Simulation summary

Q: What does vdW-DF2 give for K2SbNbO6 (Pm)?
A: The hole mass (harmonic mean over directions) is 1.351 m_e.

Q: What does PBEsol give for Sn2GeSiO8 (Cmmm) (uniaxial [010] strain of -3%)?
A: The hole mass (harmonic mean over directions) is 1.300 m_e, the energy relative to the unstrained cell is 14.40 meV/atom and the uniaxial stress, positive in tension is -14.90 GPa.

Q: What does PBE+D3(BJ) give for WMoSe3Te (P3m1) (-1.2% biaxial strain in the (0001) plane)?
A: The hole mass (harmonic mean over directions) is 1.321 m_e, the energy relative to the unstrained cell is 4.173 meV/atom and the mean in-plane stress, positive in tension is -2.628 GPa.

Task: estimate the PBEsol result for TaVO5 (P21/m).
Answer: hole mass (harmonic mean over directions) 2.462 m_e